First-principles data

We ran DFT (PBE) on Lu3Fe6Ni2Al [P63/mmc] and found that its magnetization M is 0.95 μB per atom.
When SnReSrBaO6 [P3m1] is calculated with DFT (PBE) (remark: without LO-TO splitting), the highest optical phonon frequency at Γ is 770 cm-1.
We ran SevenNet-0 (machine-learned potential) on magnesium zinc sulfide (MgZn3S4) [Pm-3m] and found that its formation energy per atom is -0.73 eV per atom.
When ZrHfSi2O8 [C222] (+1% uniaxial deformation along [100], cell otherwise fixed) is calculated with PET-OMAD-S (machine-learned potential), the elastic strain energy is 1.003 meV atom⁻¹ and the σ_uniaxial (tensile > 0) is 2.836 GPa.
We ran DFT (PBEsol) on YInAl2N4 [Pmmm] and found that its calculated density is 5.772 g/cm³, its ⟨d_NN⟩ is 2.220 Å, its unit cell dimension a is 3.180 Å, its b is 4.528 Å, its unit-cell parameter c is 6.268 Å and its mean In-site bond distance (CN = 6) is 2.222 Å.
When lead hafnium titanium oxide (Pb3HfTi2O9) [P4/mmm] is calculated with SevenNet-l3i5 (machine-learned potential), the minimum optical phonon frequency ω_min at the Γ point (imaginary modes negative) is -225.9 cm-1.
We ran revPBE+D3(BJ) on wurtzite ZnSe [P63mc] and found that its minimum optical phonon frequency ω_min at the Γ point (imaginary modes negative) is 51.09 cm-1.
When a two-dimensional (2D) nanosheet of BiSbSeTe2 (under an in-plane biaxial strain of +1%) is calculated with RPBE, the elastic strain energy is 1.413 meV atom⁻¹ and the avg. in-plane σ_2D (tension > 0) is 0.705 N/m.
When Pb2SSe [R-3m] is calculated with DFT (PBEsol), the calculated density is 8.074 g/cm³, the ⟨d_NN⟩ is 2.981 Å, the unit cell dimension a is 4.244 Å, the unit-cell parameter c is 20.78 Å and the mean Pb-site bond distance (CN = 6) is 3.001 Å.
We ran DFT (PBE) on a sheet of SnTe2 and found that its calculated bandgap energy is 0.00 eV.
When fcc Tl (shear strain of +1.5% between the [001] and [110] directions) is calculated with DFT (PBEsol), the ⟨d_NN⟩ is 3.391 Å, the minimum first-shell distance around Tl is 3.391 Å and the distance from thallium to the furthest atom in its first coordination sphere is 3.427 Å.
We ran DFT (PBE) on OsSe2 [Pa-3] (remark: without LO-TO splitting) and found that its highest optical phonon frequency at Γ is 263 cm-1.